Calculated properties

monoclinic C<sub>2</sub>H<sub>9</sub>N<sub>4</sub>Te<sub>4</sub>P (No. 9), under 2.5 GPa
functional: DSH
calculated lowest direct band-gap energy E<sub>dir</sub>: 2.272 eV